Computed values

optB86b-vdW on r2SCAN geometries gives vacancy-assisted tantalum migration in titanium diboride (P6/mmm, hexagonal) (on Ti's site, paired with a vacancy of Ti) (remark: not checked against measurements; may not be converged with the cell's size) a binding energy of the solute–vacancy pair (positive values mean binding) of 0.28 eV.
rev-vdW-DF2 gives the InP(110)-supported Zn_4 cluster (bare support) (lowest form found, unreacted with the surface) (remark: the same calculation in r2SCAN+rVV10 missed its lab check; the flat form isn't level) an energy per atom relative to the bulk metal of 0.37 eV and a binding energy per atom relative to free atoms (positive = bound) of 0.73 eV.
rev-vdW-DF2 predicts that the reaction Ru(CH2CHCHCH2)(PhEt)* → Ru(PhEt)* + CH2CHCHCH2* on Ru(0001) precovered with 1.3 PhEt per nm² (1.59 nm² cell, PhEt: ethylbenzene) (remark: this method missed its lab check on clean surfaces' barriers; an adsorbate's ring lies on the surface, and has nearly left its metal; the barrier may be far too high, as the path may not begin at the reactant's lowest pose; DFT didn't follow the whole path) has an activation barrier relative to the adsorbed reactant of 0.54 eV.
PBEsol ΔSCF on r2SCAN geometries gives substitutional fluorine on the oxygen site complexed with substitutional fluorine on the oxygen site (F_{O}–F_{O}) in magnesium oxide (Fm-3m, cubic) (charge 0, atom: F with 4 Mg at 1.92 to 2.34 Å, part of the defect) (remark: such values missed their lab check, which had only other elements) a F 1s XPS chemical shift vs. F on the O site (q = +1) of -1.89 eV.
rev-vdW-DF2//r2SCAN+rVV10 gives the reaction O-H* + SiH2Cl2 → O-SiH2Cl* + HCl (first ligand exchange) on bixbyite-phase In2O3(111) with a hydroxyl coverage of 3.4 bridging OH per nm² (1.78 nm² cell) (remark: r2SCAN+rVV10 missed its lab check on barriers; a higher saddle may lie on the way; other bonds change too; the saddle covers only part of the step) a maximum rise in energy from any state to a later one on the full reaction and desorption profile of 0.94 eV.
r2SCAN meta-GGA gives the aluminum interstitial (Al_{i}) in zircon-type hafnium silicate (in the lowest form on its migration path) (remark: a rival form or path lies close; not checked against measurements) a lowest of the three principal elastic dipole components, charge +1, Fermi level pinned to the VBM (positive = lattice dilation) of 15.3 eV, a P2 (principal elastic dipole components ordered P1 ≤ P2 ≤ P3, positive = expansive), q = +1, EF = E_VBM of 16.9 eV and a largest principal value of the elastic dipole tensor in charge state +1 with the Fermi level at the VBM (positive for lattice expansion) of 24.4 eV.
RPBE gives chromium at the coincidence-lattice interface of rhodium (111) with the (0001) face of β-phase Si3N4 (one solute atom per 1.56 nm², matched at 25:3 surface cells, rotated by 30°, Si3N4 strained by 2% and 2%) (remark: not checked against measurements; an idealized interface, with no sites tried inside the Si3N4) an E_seg at the most favorable segregation site, relative to a substitutional site in bulk Rh (negative if bound) of -0.26 eV.
r2SCAN meta-GGA gives substitutional phosphorus on the nitrogen site (P_{N}) in wurtzite aluminum nitride (P6_3mc, hexagonal) (net spin 0 μB at charge +2 and 1 μB at charge +1, in a metastable form at charge +2) (remark: one charge would lose its carrier to a band; one vibration describes it poorly; such barriers missed their lab check, and real ones can be far lower) an electron capture barrier Eb (classical, CCD, initial charge state q = +2) of 1.81 eV and a hole capture barrier Eb (classical, CCD, initial charge state q = +1) of 0.66 eV.
HSE06-D3(BJ)//r2SCAN+rVV10 gives the reaction SiH3* → SiH2* + H* (decomposition of an adsorbed fragment; the group's H moves to a surface Ga atom that is two bonds from its site, and its Si atom bonds to a surface As atom that is three or more bonds from its site) at two bonded surface atoms (Ga-SiH3 and As-H) on otherwise clean GaAs(110) surface (1.35 nm² cell) (remark: r2SCAN+rVV10 missed its lab check on barriers) an Ea of 1.07 eV and a reverse barrier height Eb,rev of 0.90 eV.
r2SCAN meta-GGA predicts that substitutional germanium on the aluminum site complexed with substitutional yttrium on the aluminum site (Ge_{Al}–Y_{Al}) in sapphire (alumina) (charge +1) (remark: such values missed their lab check) has an initial-state chemical shift of the O 1s binding energy with respect to the defect-free host, averaged over 3 atoms located 1.5 Å from the center of the defect of 0.74 eV, an initial-state chemical shift of the O 1s binding energy with respect to the defect-free host, averaged over 3 atoms located 2.8 Å from the center of the defect of 0.07 eV, an initial-state chemical shift of the O 1s binding energy with respect to the defect-free host, averaged over 3 atoms located 2.9 Å from the center of the defect of 1.02 eV and an initial-state chemical shift of the O 1s binding energy with respect to the defect-free host, averaged over 2 atoms located 4.3 Å from the center of the defect of 0.50 eV.
r2SCAN meta-GGA gives an unsupported 3.92-nm-thick nanosheet with (0001) faces, made of ditantalum nitride (P-3m1, trigonal) (24 atomic layers, both faces Ta-terminated and cut 1.26 Å above the next N layer) (remark: not checked against measurements) a per-atom excess energy E_exc vs. bulk (0 K) of 0.132 eV/atom and an effective surface energy γ_eff at 0 K (excess energy per nominal area) of 3.09 J/m².
LAK on r2SCAN geometries gives an O atom (bonded to 2 In and 2 Zn at 1.99 to 2.16 Å) (the higher in coupling of 2 such) in a-InZnO (In:Zn = 1:2) (defect-free, quenched sample 3) (remark: such values missed their lab check; a learned potential made the glass) a ¹⁷O QCC (C_Q) of 2.23 MHz.
HISS gives interstitial C near the interface of amorphous HfO2 on amorphous InGaZn4O7 (1.1 Å into the amorphous InGaZn4O7 from interface 2, bonded to 3 O at charge +4, bonded to 1 In + 2 O at charge 0, Fermi level at the VBM of amorphous InGaZn4O7, against graphite) (remark: one site in one model; its depth differs with its charge; not checked against measurements) a defect formation energy E_f for q = +3 of -6.75 eV and a defect formation energy E_f for q = +2 of -4.14 eV.
HSE06 hybrid DFT predicts that substitutional boron on the silicon site complexed with substitutional zirconium on the silicon site (B_{Si}–Zr_{Si}) in α-quartz silica (charge 0, spin 1/2, about C1 symmetry, nucleus: Si with 4 O at 1.61 to 1.63 Å, 3.9 Å from the atom with the most spin) (remark: the isotropic part lacks core polarization) has a ²⁹Si principal hyperfine coupling constant (smallest in magnitude) of 1.13 MHz, a ²⁹Si A-tensor principal component of second-largest magnitude of 1.60 MHz and a largest-magnitude principal component of A(²⁹Si) of 1.63 MHz.
RPBE//rev-vdW-DF2 gives *CH3CH(CH3)CH(CH3)CH3 → *CH3CH(CH3)C(CH3)CH3 + *H on the Al/Ru-terminated RuAl(110) facet an ETS − E(gas-phase reactant) of 1.51 eV.
optB88-vdW//rev-vdW-DF2 gives the reaction Ir(MeCp)* → Ir* + (MeCp)* on Ir(100) (remark: the same calculation in rev-vdW-DF2 missed its lab check) an activation barrier relative to the adsorbed reactant of 1.47 eV.
transition-state theory with Eckart tunneling on PW6B95-D3(BJ)//ωB97X-D3(BJ) predicts that the gas-phase reaction Cu(acac)2 + Cl → Cu(CH3C(O)CHC(CH2)O)(acac) + HCl (acac: acetylacetonate) (remark: not checked against measurements) has a log₁₀ of the rate coefficient in cm³ molecule⁻¹ s⁻¹ at 100 °C in the high-pressure limit of -9.4, a log₁₀ of the rate coefficient in cm³ molecule⁻¹ s⁻¹ at 200 °C in the high-pressure limit of -9.5, a log₁₀ of the rate coefficient in cm³ molecule⁻¹ s⁻¹ at 300 °C in the high-pressure limit of -9.7 and a log₁₀ of the rate coefficient in cm³ molecule⁻¹ s⁻¹ at 400 °C in the high-pressure limit of -9.8.
r2SCAN meta-GGA gives an O atom (neighbours Ga at 1.81 Å (which has 4 O), Zn at 1.99 Å (4 O), In at 2.26 Å (5 O); 2.53 Å from the defect) at an O vacancy holding two H (charge 0; as two H on metals; the missing O was bonded to 1 In, 1 Ga and 1 Zn; nearest metals Zn at 2.1 Å, Ga at 2.2 Å, In at 2.6 Å, Ga at 2.8 Å and Zn at 3.1 Å) in amorphous indium gallium zinc oxide with an atomic ratio of In:Ga:Zn = 1:4:1 (remark: such values missed their lab check; a learned potential made the glass) a ¹⁷O QCC (C_Q) of 3.86 MHz and an asymmetry parameter η of the electric field gradient tensor of 0.53.
HSE06 on r2SCAN geometries gives an O atom (bonded to 1 In and 2 Ga; 3.00 Å from the defect) at an O vacancy with one H 2.1 Å away (charge -1; as H on metal; the missing O was bonded to 2 Ga and 1 Zn; the metals nearest to the vacant site are Ga at 1.4 Å, Ga at 1.4 Å, Zn at 1.9 Å, Ga at 3.8 Å and In at 3.8 Å) in a-InGaZnO4 (low density, 5.24 g/cc) (remark: such values missed their lab check; a learned potential made the glass; metals trap two of the electrons, and in HSE06 such forms are almost never as stable as charge +1) a ¹⁷O QCC (C_Q) of 4.36 MHz.
r2SCAN+rVV10 predicts that Hf0.5Zr0.5O2 (polar orthorhombic Pca2₁) doped with Sr on 3.12% of the cation sublattice and charge-balanced by vacancies on 1.56% of O sites ((111) film at +2% biaxial strain, one quasi-random Zr16Hf15SrO63 cell, uniform polarization reversal with the polar and spacer layers swapping roles) (remark: not checked against measurements) has an energy difference between the reversed and initial states at fixed dopant positions of 11.5 meV per formula unit, a Ps = ΔP/2 along the c axis of 44.7 μC/cm2 and an out-of-plane spontaneous polarization of 25.4 μC/cm2.
transition-state theory on rev-vdW-DF2//r2SCAN+rVV10 predicts that the reaction Si4H10(g) → Si2H5* + Si2H5* (dissociative adsorption; the two halves go to facing atoms of two dimer rows) at whichever two nearby dimer atoms give the lowest path (bare Ge and bare Ge) on clean Ge(001)-(2×1) (2.56 nm² cell) (remark: r2SCAN+rVV10 missed its lab check on barriers; a lower path may exist) has a log₁₀ of the first-order rate constant for reaction from the adsorbed state, in s⁻¹, at 300 °C of 4.9, a log₁₀ of the first-order rate constant for reaction from the adsorbed state, in s⁻¹, at 400 °C of 6.1 and a log₁₀ of the first-order rate constant for reaction from the adsorbed state, in s⁻¹, at 500 °C of 7.0.
rev-vdW-DF2 gives the Ir_Cu defect 3.7 Å below the Cu(110) surface an Ir z-coordinate relative to the top atoms of the clean slab (positive towards vacuum) of -3.73 Å, an Ir displacement from the ideal lattice site of 0.01 Å, a nearest-neighbor Ir–Cu distance of 2.57 Å, a Bader net atomic charge Q(Ir) of -0.56 e and a maximum relaxation distance of any host atom of 0.05 Å.
rev-vdW-DF2 gives interstitial H in the Rh(100) subsurface (the most weakly bound atom of an adsorbed layer of 15.5 H atoms/nm² (9 per cell), with the others left on the surface, most stable site 2.15 to 4.3 Å deep) a magnitude of the largest host-atom displacement from all H in the simulation cell of 0.06 Å and an energy needed to deform the host lattice to accommodate all H atoms in the cell of 0.12 eV.
HSE06 hybrid DFT gives tetragonal (P42/nmc) ZrO2 with Ge on 3.12% of the cation sites and Ce on 3.12% of the cation sites (stress-free, one quasi-random Zr30GeCeO64 cell) (remark: the same calculation in r2SCAN+rVV10 missed its lab check) an average clamped static dielectric constant of 44.8, a smallest principal component of the clamped static dielectric tensor of 19.7, an intermediate principal static dielectric constant at constant strain of 56.7 and a highest principal static relative permittivity at constant strain of 58.0.